First-principles data

According to r2SCAN, tetragonal ScMg4In5 (space group P4/mmm) has a d ln M/d ln V of -0.17 and an incompressibility K of 51.0 GPa. At the r2SCAN level, Ca2Ag4ZnGa3 (space group P-4m2) shows a real permittivity ε′ at 633 nm of -18 and an optical dielectric constant (imaginary part, 633 nm) of 8.6. According to r2SCAN, cubic Ba3Ru4Ga4 (space group I-43m) has a λ at the reflectance dip of 520 nm and a reflectivity at the dip wavelength of 36 %. According to r2SCAN+U shifted to the HSE06 gap, monoclinic Bi12MnO20 (space group C2) has a refractive index along the b axis at 589 nm of 2.37, a n (E ∥ a, λ = 589 nm) of 2.38 and a refractive index along c* at a wavelength of 589 nm of 2.41.